Simulation summary

* aluminium (Al) [Fm$\bar{3}$m], under uniaxial tension along [100], all other stress components relaxed: r2SCAN bond length d of the most stretched Al–Al pair at a tensile strain of 12.5% 2.966 Å, bond length d of the most stretched Al–Al pair at a tensile strain of 15% 3.000 Å, bond length d of the most stretched Al–Al pair at a tensile strain of 17.5% 3.034 Å